| formula | symmetry | case | theory | remark | formation energy from the elements [eV/atom] |
|---|---|---|---|---|---|
| Nb2SnO6 | C2/m | - | r2SCAN meta-GGA | - | -2.56 |
| HfCuGa | P-62m | - | DFT (PBEsol) | - | -0.43 |
| Ga13N2 | R-3m | - | PET-OMat-S (machine-learned potential) | - | 0.06 |
| ordered InSe0.125S0.875 | R3m | - | MACE-MPA-0+D3(BJ) (machine-learned potential) | - | -0.60 |
| LiSnAs | R-3m | - | N12 | - | -0.28 |
| ordered Ba0.5Sr0.5Ag4Zn | P-6m2 | - | r²SCAN+SOC | - | -0.18 |
| NiNb2S4Se2 | C2/m | 2D slab, 1L | DFT (PBEsol) | doubtful: it includes the strain energy of another functional's geometry | -0.84 |
| In2Ga4P5As | P3m1 | - | r²SCAN+rVV10 | - | -0.41 |
| CuGaOS | P21/c | - | HSE06 hybrid DFT | - | -1.08 |
| CaYZn4 | Immm | - | PET-OMat-S (machine-learned potential) | - | -0.34 |
| FeCo4 | R-3m | - | DFT (PBEsol) | - | 0.06 |
| K3LaF6 | C2/m | - | r2SCAN meta-GGA | - | -3.51 |
| ordered Ta0.5Nb0.5Pt2Al5 | Cmmm | - | r²SCAN+rVV10+SOC | - | -0.63 |
| SmPtSi | I41md | - | DFT (PBEsol) | - | -1.05 |
| PdTl2Br6 | Fm-3m | - | DFT (PBEsol) | - | -0.67 |
| Pd6AuZn2 | Fmmm | - | HSE06 hybrid DFT | doubtful: it includes the strain energy of another functional's geometry | -0.41 |
| SrBi2HfSO5 | P1 | - | MACE-MPA-0 (machine-learned potential) | - | -2.19 |
| NiAlGe | F-43m | - | r2SCAN meta-GGA | - | -0.42 |
| TaFe2Pt | I-4m2 | - | optB88-vdW | doubtful: it includes the strain energy of another functional's geometry | -0.29 |
| PbBi2Te3Se | Pm | - | rev-vdW-DF2 | - | -0.31 |
| HfRe2 | P63/mmc | - | DFT (PBEsol) | - | -0.37 |
| LaTlSSe | R3m | - | DFT-LDA | doubtful: it includes the strain energy of another functional's geometry | -1.44 |
| Fe3RuAl12 | Amm2 | - | DFT-LDA | doubtful: it includes the strain energy of another functional's geometry | -0.41 |
| MnCo3Ni4Al8 | I4/mmm | - | rVV10 | - | -0.58 |